Simulation summary

BeZn3S4 (I-42m)
functional: ωB97X
computed min. direct gap: 8.694 eV

ScZrRuPt (F-43m), -1% biaxial strain in the (001) plane
functional: HSE
V/N: 17.6 A^3/atom

SrCaSi (P42/mmc)
functional: PET-OMat-S (machine-learned potential)
Hill-averaged shear modulus GH: 19.29 GPa
Young's modulus E in the Hill approximation: 48.22 GPa
elastic constant C11: 58.53 GPa
elastic constant C12: 27.50 GPa
elastic constant C13: 10.96 GPa
elastic constant C33: 73.46 GPa

SrGaTaS5 (C2/c)
functional: r²SCAN
mean bond length between the S site and its 2 nearest neighbours: 2.374 Å

Mg3ZrRh4 (P4/mmm)
functional: r²SCAN
ρ(300 K): 6.4 micro-ohm cm

Ta4ZnGeC2 (P-6m2), cell parameters taken from V4ZnGeC2
functional: r²SCAN
electronic DOS in a window of about ±0.2 eV centered on the Fermi energy: 0.420 states/eV per atom

Co2NiCu3Sn6 (R-3), P = 12 GPa
functional: GGA-PBEsol
remark: without LO-TO splitting
highest optical phonon frequency at Γ: 302 cm-1

In2Ga3AlSb6 (P3m1)
functional: PET-MAD-S 1.6 (machine-learned potential)
V/N: 31.0 A^3/atom